Calculated properties

Within r2SCAN on HSE06 geometries, interstitial W in wurtzite GaN (P63mc) (charge +3, spin 1/2, about Cs symmetry, nucleus: Ga with 4 N at 1.91 to 2.02 Å, 2.91 Å from the atom with the most spin) (remark: the isotropic part lacks core polarization; in a test radical the isotropic part was over 25% off the all-electron value) is found to have a gallium-69 contact hyperfine constant of 21.3 MHz and an anisotropic part (A∥ − a_iso)/2 of the ⁶⁹Ga hyperfine interaction of 0.65 MHz.